DFT results

intermetallic AgCu₄Al₂(100) slab [I4/mmm, #139], 7.5 Å film by r²SCAN -> electron work function 4.1 eV
indium telluride In₃Te [Pnma, #62], (001)-oriented surface, 6.5 Å film by BEEF-vdW -> electron work function 4.1 eV
intermetallic ZrPtZnIn(110) slab [F4̄3m, #216], 6.9 Å film by PBEsol -> electron work function 4.4 eV
intermetallic Cr₂Rh₅, (001)-oriented film, about 10 Å thick ({11-23} on the underlying hexagonal axes), with Ir for the outermost Rh by PBEsol -> electron work function 4.8 eV
nickel monoboride(110) slab [I4₁/amd, #141], 6.2 Å film by r²SCAN -> electron work function 5.4 eV
intermetallic CuZn₃Ga(010) slab [Cmcm, #63], 11.5 Å film by PBEsol -> electron work function 4.3 eV
niobium telluride NbTe₃ [Cmcm, #63], two-dimensional structure, 2 layers by r²SCAN+D3(BJ) -> electron work function 5.0 eV
zirconium carbide Zr₃C, (112̄0)-oriented film, about 8 Å thick, with Hf for the outermost Zr by r²SCAN -> electron work function 3.3 eV
Ca6O5F [C2/m], (010) surface, 15.2 Å film by r²SCAN+D3(BJ) -> electron work function 3.0 eV
NiAl2, (100) film, about 13 Å thick ({111} on the underlying cubic axes) by PBEsol -> electron work function 4.5 eV
intermetallic Y₂PdAuAl₄(010) slab [Amm2, #38], 8.7 Å film by PBEsol -> electron work function 4.1 eV
Au2Al, (110) film, about 8 Å thick, with Ga for the outermost Al by HSE06 -> electron work function 4.6 eV